DFT results

According to LDA, CaBe$_2$As$_2$ in P$\bar{3}$m1 has a volume per atom of 16.8 Å³ per atom. According to PBEsol, niobium(II) oxide (NbO) in Pm$\bar{3}$m has a density of states within about 0.2 eV of the Fermi energy of 0.378 states/eV per atom, a direction-averaged ω$_p$ of 5.574 eV and a direction-averaged ρλ of 9.998 10⁻¹⁶ Ω m². According to B1WC, Ca2SiO4 in P21/m has a computed lowest direct bandgap of 5.738 eV. According to PET-OMAD-S (machine-learned potential), Na4ZnSb2 in R-3m has a ΔE$_f$ of -0.33 eV atom⁻¹.